{"formula": "hexagonal AlGaO3", "sg": "P61", "xc": "PBEsol", "median of the optical transition energies [eV]": 10.55}